DFT results

Calculations on cesium sulfide(111) surface (Fm-3m, #225) with r2SCAN+rVV10 yield an ionization energy of 2.76 eV.
With r2SCAN+rVV10, we obtain for Ce(NH2)N(01-2) surface (P-1, #2) an ionization energy of 3.84 eV.
With r2SCAN+rVV10, we obtain for Ba3BiAlO3(001) surface (P21/m, #11) an ionization energy of 3.41 eV.
With r2SCAN+rVV10, we obtain for the (100) surface of AlN (Fm-3m) an ionization energy of 4.90 eV. When AlN (P63mc) is measured, the ionisation energy is 9.5 eV (air-exposed epitaxial film, unchanged after sputter and anneal, synchrotron ARUPS).
With r2SCAN+rVV10, we obtain for thorium nitride fluoride(0001) surface (R-3m, #166) an ionization energy of 4.22 eV.
Calculations on AcPaO4(01-12) surface (R-3m, #166) with r2SCAN+rVV10 yield an ionization energy of 5.84 eV.
Calculations on bismuth arsenate(100) surface (I41/amd, #141) with r2SCAN+D4 yield an ionization energy of 7.61 eV.
With r2SCAN, we obtain for ZnBe2O3(010) surface (Cc, #9) an ionization energy of 6.57 eV.
Calculations on Ba2Pb2Ti3O10(100) surface (Fmm2, #42) with r2SCAN+rVV10 yield an ionization energy of 5.28 eV.
With r2SCAN+rVV10, we obtain for lithium hydroxide(0001) surface (P-3m1, #164) an ionization energy of 4.67 eV.
Calculations on AgNbOF4(100) surface (C2, #5) with r2SCAN+rVV10 yield an ionization energy of 8.00 eV.
Calculations on Hg5In2Te8(001) surface (I-4m2, #119) with PBE yield an ionization energy of 5.12 eV.